| Crystal | Symmetry | Case | Theory | Surface formation energy [J m-2] |
|---|---|---|---|---|
| HfSnTe4 | Cmc21 | (041) surface | r2SCAN+rVV10 | 0.23 |